α-Ga2O3 in R-3c, Mn on Ga's site, charge +1, 3 unpaired electrons, no free-carrier scattering, 1e20 defects/cm³ by PBEsol (partly with r2SCAN force constants) + T-matrix and Boltzmann transport (remark: the same calculation in r2SCAN missed its lab check on dopants that give free carriers; the defect's scattering is probably a little low; leaves out scattering by the defect's spin or reorientation) => mean phonon-defect scattering rate from the force-constant change alone (1.5 THz) 0.33 ns⁻¹, mean phonon-defect scattering rate from the force-constant change alone (2 THz) 1.3 ns⁻¹, mean phonon-defect scattering rate from the force-constant change alone (3 THz) 13 ns⁻¹, mean phonon-defect scattering rate from the force-constant change alone (4 THz) 35 ns⁻¹, mean phonon-defect scattering rate from the force-constant change alone (6 THz) 29 ns⁻¹, mean phonon-defect scattering rate from the force-constant change alone (8 THz) 58 ns⁻¹